First-principles data

compound	method	remark	result
Ir(111) in contact with Li$_2$O(110) (antifluorite type)	r²SCAN+rVV10 with HSE06 band edges	-	φ$_{Bn}$ 4.18 eV
ZrN on β-Ga2O3(010)	r²SCAN with HSE06 band edges	this method failed its lab check	φ$_{Bn}$ 0.05 eV; φ$_{Bp}$ 4.13 eV
TaPd$_2$ contact to Ge(111)	r²SCAN with HSE06 band edges	this method failed its lab check	φ$_{Bn}$ 0.62 eV; φ$_{Bp}$ 0.03 eV
Fm-3m NiSi2(111) on Pnma Ca2SiO4(100)	r²SCAN+rVV10 with HSE06 band edges	this method failed a lab check: a barrier's change between two metals on one substrate	φ$_{Bn}$ 1.85 eV; φ$_{Bp}$ 4.08 eV
TaSn$_2$ contact to 6H-SiC(0001)	r²SCAN with HSE06 band edges	this method failed its lab check	φ$_{Bn}$ 0.92 eV; φ$_{Bp}$ 1.99 eV
1L-h-BN on a Hf(10$\bar{1}$0) electrode	r²SCAN+rVV10 with HSE06 band edges	-	φ$_{Bn}$ 1.865 eV; φ$_{Bp}$ 3.756 eV
rhombohedral Ni$_3$Se$_2$(01$\bar{1}$2) on cubic InP(110)	r²SCAN+rVV10 with HSE06 band edges	this method failed a lab check: a barrier's change between two metals on one substrate	φ$_{Bn}$ 0.41 eV; φ$_{Bp}$ 0.98 eV
L10 MnPt(001) on tetragonal ZnSiAs$_2$(100)	r²SCAN+rVV10 with HSE06 band edges	this method failed a lab check: a barrier's change between two metals on one substrate	φ$_{Bn}$ 1.46 eV; φ$_{Bp}$ 0.23 eV